Computed values

CuPtNiGa in P4/nmm, No. 129 / DFT-PBEsol / E_form -0.3 eV atom⁻¹
Zr3TiSb2As2 in P-6m2, P3m1 order with 15% unlike pairs / PET-MAD-S 1.6 (machine-learned potential) (remark: doubtful: a label or description may not fit the structure that was computed) / E_form -1.1 eV atom⁻¹
SrRuTeO6 in P312, No. 149 / hybrid DFT (HSE06) / E_form -1.6 eV atom⁻¹
BaCaHgP2 in P1, No. 1, P1 atomic arrangement with 57% mixed pairs / DFT (r2SCAN) / E_form -1.0 eV atom⁻¹
HfSnS2Se2 in Cm, No. 8 / HSE06+D3(BJ) / E_form -1.1 eV atom⁻¹
HfTaGe in I4/mmm, No. 139 / DFT-PBEsol / E_form -0.6 eV atom⁻¹
BSF in Amm2, No. 38 / r2SCAN+D3(BJ) / E_form -1.6 eV atom⁻¹
Rh3Ni3Ru2Al8 in P4/mmm, No. 123, P4/mmm atomic arrangement with 50% mixed pairs / r2SCAN+rVV10 / E_form -0.9 eV atom⁻¹
ZrSn4S7Se3 in P3m1, No. 156 / hybrid DFT (HSE06) (remark: doubtful: it includes the strain energy of another functional's geometry) / E_form -0.6 eV atom⁻¹
V5NiSi2 in P-4m2, No. 115 / DFT-PBEsol / E_form -0.5 eV atom⁻¹
La2N3 in P-3m1 / OFR2 / E_form -0.6 eV atom⁻¹
La2InTe in R-3m, No. 166 / SevenNet-l3i5 (machine-learned potential) (remark: doubtful: it relaxed to a cell whose proportions differ from the given one's by over 8%) / E_form -1.0 eV atom⁻¹
Ba3CaSe4 in P4/mmm / DFT (LDA) / E_form -2.0 eV atom⁻¹
Zr2CoZn in P4/mmm, No. 123 / r2SCAN+rVV10 (remark: not the ground state; doubtful) / E_form -0.2 eV atom⁻¹
Nb2GaSn3 in Fdd2, No. 43 / DFT (r2SCAN) / E_form -0.1 eV atom⁻¹
fluorite-type SiO2 / DFT (LDA) / E_form -2.1 eV atom⁻¹ [expt.: SiO2 (alpha, P3121): formation enthalpy = -910.94 kJ/mol (298 K)]
Ba3HfTiMnO9 in P3m1, No. 156 / DFT-PBEsol / E_form -3.0 eV atom⁻¹
V2ZrCo3 in P4/mmm, No. 123 / hybrid DFT (HSE06) (remark: doubtful: it includes the strain energy of another functional's geometry) / E_form -0.2 eV atom⁻¹
K2Sb2TeSe3 in P1, No. 1 / DFT (r2SCAN) / E_form -0.8 eV atom⁻¹
NbOF2 in P4/mmm / AM05 / E_form -2.7 eV atom⁻¹
ZnInAlTe4 in I-4, No. 82 / DFT (r2SCAN) / E_form -0.5 eV atom⁻¹
RbZn4P3 in R-3m / PBEsol+D3(BJ) / E_form -0.2 eV atom⁻¹
NaLiZnS2 in I-4m2, No. 119 / DFT (LDA) (remark: doubtful: it includes the strain energy of another functional's geometry) / E_form -1.1 eV atom⁻¹
C4H9NSe3 in P212121, No. 19 / rVV10 / E_form 0.0 eV atom⁻¹
LaCoGaSi in Cmcm, No. 63 / hybrid DFT (HSE06) / E_form -0.5 eV atom⁻¹
Ca2Ni3CuSiGe in P3m1, No. 156 / DFT (r2SCAN) / E_form -0.4 eV atom⁻¹
FeNi2S4 in C2/m, No. 12 / SevenNet-l3i5 (machine-learned potential) / E_form -0.4 eV atom⁻¹
FeCu7 in Fm-3m, No. 225 / DFT (LDA) (remark: not the ground state; doubtful: it includes the strain energy of another functional's geometry) / E_form 0.1 eV atom⁻¹
LiAgF2 in Pmma, No. 51 / DFT-PBEsol / E_form -1.7 eV atom⁻¹
MgTiGa2 in P4/mmm / WC / E_form -0.3 eV atom⁻¹
Hf3Ni4 in I4/mmm, No. 139 / BEEF-vdW / E_form -0.4 eV atom⁻¹
Nb2Ru5Al in Pmmm, No. 47 / WC (remark: doubtful: it includes the strain energy of another functional's geometry) / E_form -0.2 eV atom⁻¹